DFT results

crystal; system; theory; remark; result
amorphous In-Ga-Zn-O (In:Ga:Zn = 2:1:1); "O atom (neighbours Ga at 1.84 Å (which has 3 O), In at 2.13 Å (6 O), In at 2.15 Å (6 O); 3.07 Å from the defect) at an O vacancy (charge 0; the missing O was bonded to 1 In, 1 Ga and 1 Zn; nearest metals Zn at 1.5 Å, Ga at 1.7 Å, In at 2.1 Å, Ga at 2.9 Å and Zn at 3.5 Å)"; DFT (r2SCAN); "not checked against measurements; a learned potential made the glass; with the core hole its sign may differ"; "O 1s XPS binding energy shift (initial-state approximation) referenced to the mean of all O sites in the defect-free film -0.26 eV; initial-state O 1s core-level shift (CLS) from the same atom's binding energy in the pristine structure -0.47 eV"
amorphous InGaZnO4; "O atom (bonded to 4 Zn; 3.71 Å from the defect) at interstitial H (charge -1; as a hydroxyl; nearest metals Zn at 2.3 Å, Zn at 2.5 Å, Ga at 2.6 Å, Zn at 2.6 Å and Ga at 2.7 Å)"; DFT (r2SCAN); "not checked against measurements; a learned potential made the glass; metals trap two of the electrons, and in HSE06 such forms are almost never as stable as charge +1; without the cell's charged background, about 0.2 eV higher per unit of positive charge; with the core hole its sign may differ"; "O 1s XPS binding energy shift (initial-state approximation) referenced to the mean of all O sites in the defect-free film -0.62 eV; initial-state O 1s core-level shift (CLS) from the same atom's binding energy in the pristine structure -0.38 eV"
amorphous In-Ga-Zn-O (In:Ga:Zn = 1:2:1); "O atom (bonded to 2 In, 1 Ga and 1 Zn; 3.56 Å from the defect) at interstitial H (charge -1; as H on metal; nearest metals Zn at 1.5 Å, Ga at 2.1 Å, In at 3.3 Å, Zn at 3.4 Å and Ga at 3.5 Å)"; DFT (r2SCAN); "not checked against measurements; a learned potential made the glass; usually not the lowest form at this charge; includes a lasting rearrangement of the glass; without the cell's charged background, about 0.2 eV higher per unit of positive charge; with the core hole its sign may differ"; "O 1s XPS binding energy shift (initial-state approximation) referenced to the mean of all O sites in the defect-free film 0.40 eV; initial-state O 1s core-level shift (CLS) from the same atom's binding energy in the pristine structure -0.01 eV"
amorphous In-Ga-Zn-O (In:Ga:Zn = 10:1:1); "O atom (bonded to 4 In; 3.29 Å from the defect) at an O vacancy holding one H (charge -1; as H on metal; the missing O was bonded to 3 In and 1 Zn; nearest metals In at 1.7 Å, In at 2.0 Å, In at 2.3 Å, In at 3.5 Å and In at 3.9 Å)"; DFT (r2SCAN); "not checked against measurements; a learned potential made the glass; it may ionize in a larger cell; metals trap two of the electrons, and in HSE06 such forms are almost never as stable as charge +1; without the cell's charged background, about 0.2 eV higher per unit of positive charge; with the core hole its sign may differ"; "O 1s XPS binding energy shift (initial-state approximation) referenced to the mean of all O sites in the defect-free film -0.12 eV; initial-state O 1s core-level shift (CLS) from the same atom's binding energy in the pristine structure -0.10 eV"
amorphous In-Ga oxide (In:Ga = 1:1); "O atom (bonded to 2 In and 1 Ga; 2.92 Å from the defect) at an O vacancy holding one H (charge -1; as H on metal; the missing O was bonded to 4 In; nearest metals In at 2.1 Å, In at 2.3 Å, In at 2.3 Å, In at 2.6 Å and Ga at 3.1 Å)"; DFT (r2SCAN); "not checked against measurements; a learned potential made the glass; it may ionize in a larger cell; metals trap two of the electrons, and in HSE06 such forms are almost never as stable as charge +1; without the cell's charged background, about 0.2 eV higher per unit of positive charge; with the core hole its sign may differ"; "O 1s XPS binding energy shift (initial-state approximation) referenced to the mean of all O sites in the defect-free film -0.20 eV; initial-state O 1s core-level shift (CLS) from the same atom's binding energy in the pristine structure 0.10 eV"
In-Ga-O in the amorphous phase (In:Ga at. ratio 2:1); "O atom (neighbours In at 2.08 Å (which has 5 O), In at 2.10 Å (6 O), In at 2.24 Å (6 O); 2.49 Å from the defect) at an O vacancy (charge 0; the missing O was bonded to 4 In; nearest metals In at 1.9 Å, In at 2.1 Å, In at 2.2 Å, In at 2.6 Å and In at 3.6 Å)"; DFT (r2SCAN); "not checked against measurements; a learned potential made the glass; it may ionize in a larger cell; with the core hole its sign may differ"; "O 1s XPS binding energy shift (initial-state approximation) referenced to the mean of all O sites in the defect-free film 0.09 eV; initial-state O 1s core-level shift (CLS) from the same atom's binding energy in the pristine structure 0.34 eV"
amorphous In-Ga-Zn-O (In:Ga:Zn = 3:1:1); "O atom (bonded to 2 In and 1 Zn; 3.71 Å from the defect) at an O vacancy holding one H (charge +1; as H on metal; the missing O was bonded to 2 In and 1 Zn; nearest metals In at 1.9 Å, In at 2.2 Å, Zn at 3.0 Å, Ga at 3.2 Å and In at 3.7 Å)"; DFT (r2SCAN); "not checked against measurements; a learned potential made the glass; includes a lasting rearrangement of the glass; without the cell's charged background, about 0.2 eV higher per unit of positive charge; with the core hole its sign may differ"; "O 1s XPS binding energy shift (initial-state approximation) referenced to the mean of all O sites in the defect-free film -0.32 eV; initial-state O 1s core-level shift (CLS) from the same atom's binding energy in the pristine structure 0.10 eV"
amorphous In-Ga-Zn-O (In:Ga:Zn = 1:4:1); O atom (neighbours Ga at 1.85 Å (which has 4 O), Ga at 1.86 Å (4 O), Ga at 1.97 Å (5 O)), quenched sample no. 2, free of defects; DFT (r2SCAN); "not checked against measurements; a learned potential made the glass"; O 1s XPS binding energy shift (initial-state approximation) referenced to the mean of all O sites in the defect-free film 0.11 eV
amorphous In-Ga-Zn-O (In:Ga:Zn = 4:2:3); "O atom (bonded to 3 In; 2.79 Å from the defect) at interstitial H (charge -1; as a hydroxyl; nearest metals Zn at 2.4 Å, In at 2.6 Å, In at 2.6 Å, In at 3.0 Å and In at 3.0 Å)"; DFT (r2SCAN); "not checked against measurements; a learned potential made the glass; it may ionize in a larger cell; metals trap two of the electrons, and in HSE06 such forms are almost never as stable as charge +1; includes a lasting rearrangement of the glass; without the cell's charged background, about 0.2 eV higher per unit of positive charge; with the core hole its sign may differ"; "O 1s XPS binding energy shift (initial-state approximation) referenced to the mean of all O sites in the defect-free film -0.32 eV; initial-state O 1s core-level shift (CLS) from the same atom's binding energy in the pristine structure 0.02 eV"
amorphous In-Ga-Zn-O (In:Ga:Zn = 1:3:6); "O atom (bonded to 2 In and 2 Zn; 3.76 Å from the defect) at an O vacancy holding two H (charge 0; as two H on metals; the missing O was bonded to 1 In, 1 Ga and 2 Zn; nearest metals Ga at 1.8 Å, Zn at 1.8 Å, Zn at 2.5 Å, In at 2.9 Å and Zn at 3.5 Å)"; DFT (r2SCAN); "not checked against measurements; a learned potential made the glass; includes a lasting rearrangement of the glass; with the core hole its sign may differ"; "O 1s XPS binding energy shift (initial-state approximation) referenced to the mean of all O sites in the defect-free film 0.01 eV; initial-state O 1s core-level shift (CLS) from the same atom's binding energy in the pristine structure 0.07 eV"
amorphous In-Ga-Zn-O (In:Ga:Zn = 1:1:4); "O atom (bonded to 3 In and 1 Zn; 3.21 Å from the defect) at an O vacancy (charge +2; the missing O was bonded to 1 In, 1 Ga and 1 Zn; nearest metals In at 2.2 Å, Zn at 2.3 Å, Ga at 2.8 Å, Zn at 3.1 Å and Zn at 3.4 Å)"; DFT (r2SCAN); "not checked against measurements; a learned potential made the glass; without the cell's charged background, about 0.2 eV higher per unit of positive charge; with the core hole its sign may differ"; "O 1s XPS binding energy shift (initial-state approximation) referenced to the mean of all O sites in the defect-free film 0.55 eV; initial-state O 1s core-level shift (CLS) from the same atom's binding energy in the pristine structure 0.21 eV"
amorphous In-Ga-Zn oxide (In:Ga:Zn = 1:3:2); "O atom (bonded to 1 Ga and 2 Zn; 3.30 Å from the defect) at interstitial H (charge +1; as a hydroxyl; nearest metals Ga at 2.4 Å, In at 2.7 Å, In at 2.7 Å, Ga at 3.0 Å and Zn at 3.3 Å)"; DFT (r2SCAN); "not checked against measurements; a learned potential made the glass; without the cell's charged background, about 0.2 eV higher per unit of positive charge; with the core hole its sign may differ"; "O 1s XPS binding energy shift (initial-state approximation) referenced to the mean of all O sites in the defect-free film -0.21 eV; initial-state O 1s core-level shift (CLS) from the same atom's binding energy in the pristine structure 0.10 eV"